Computed values

With LAK on r2SCAN geometries, we obtain for a Zn atom (bonded to 4 O at 1.88 to 2.11 Å) in amorphous InGaZnO4 (cooled at 270 K/ps) (defect-free, quenched sample 7) (remark: such values missed their lab check; a learned potential made the glass) a QCC C_Q for Zn-67 of 24.7 MHz.